Simulation summary

clean Co(0001), ordered monolayer of the carboxylic acid C13H10O2 (R-COOH → RCOO* + ½ H2, R = biphenyl-4-yl), 3.17 molecules per nm², 1 per cell; optB88-vdW on rev-vdW-DF2 geometries (remark: this kind of calculation missed its lab check; such changes were mostly too negative; noisy by about 0.05 eV); work function shift relative to the uncoated surface -1.27 eV
bare RuO2(110), ordered monolayer of the phosphonic acid C6H7O3P (R-PO(OH)2 → RPO3H* + H*, R = phenyl, H* on a surface anion), 3.4 molecules per nm², 2 per cell; rev-vdW-DF2 (remark: this kind of calculation missed its lab check; r2SCAN+rVV10's magnetism here may be an artefact; such changes were mostly too negative; without spin, though the layer may be magnetic); work function shift relative to the uncoated surface -0.74 eV
bare TiN(100), ordered monolayer of the sulfonic acid C6H6O3S (R-SO3H → RSO3* + ½ H2, R = phenyl), 3.74 molecules per nm², 1 per cell; optB88-vdW on rev-vdW-DF2 geometries (remark: this kind of calculation missed its lab check; such changes were mostly too negative; noisy by about 0.05 eV); work function shift relative to the uncoated surface 0.48 eV
clean β-Ga2O3(010) slab, ordered monolayer of the phosphonic acid C6H7O3P (R-PO(OH)2 → RPO3H* + H*, R = phenyl, H* on a surface anion), 4.37 molecules per nm², 3 per cell; rev-vdW-DF2 (remark: this kind of calculation missed its lab check; such changes were mostly too negative; protons moved, so the layer isn't quite the equation's product); work function shift ΔΦ on coating (vacuum-level step, excluding band bending) -1.35 eV
clean Rh(111), ordered monolayer of the alcohol C8H18O (R-OH → RO* + ½ H2, R = octyl), 4.02 molecules per nm², 1 per cell; optB88-vdW on rev-vdW-DF2 geometries (remark: this kind of calculation missed its lab check; such changes were mostly too negative; noisy by about 0.05 eV); work function shift relative to the uncoated surface -1.99 eV
hydroxylated α-Al2O3(0001) (15.3 bridging OH/nm²), ordered monolayer of the silanetriol C11H24O3Si (O-H* + R-Si(OH)3 → O-Si(OH)2R* + H2O, R = undec-10-enyl), 3.41 molecules per nm², 2 per cell; BEEF-vdW on rev-vdW-DF2 geometries (remark: this kind of calculation missed its lab check; such changes were mostly too negative; the silanes aren't cross-linked); work function shift ΔΦ on coating (vacuum-level step, excluding band bending) 1.86 eV
clean (101) facet of anatase-phase TiO2, ordered monolayer of the phosphonic acid C11H26NO3P (R-PO(OH)2 → RPO3H* + H*, R = 11-aminoundecyl, H* on a surface anion), 5.17 molecules per nm², 2 per cell; r2SCAN+rVV10 on rev-vdW-DF2 geometries (remark: this kind of calculation missed its lab check; such changes were mostly too negative; protons moved, so the layer isn't quite the equation's product); work function shift ΔΦ on coating (vacuum-level step, excluding band bending) -1.82 eV
clean Pt(111), ordered monolayer of the carboxylic acid C13H26O2 (R-COOH → RCOO* + ½ H2, R = dodecyl), 3.75 molecules per nm², 1 per cell; r2SCAN+rVV10 on rev-vdW-DF2 geometries (remark: this kind of calculation missed its lab check; such changes were mostly too negative); work function shift relative to the uncoated surface -1.84 eV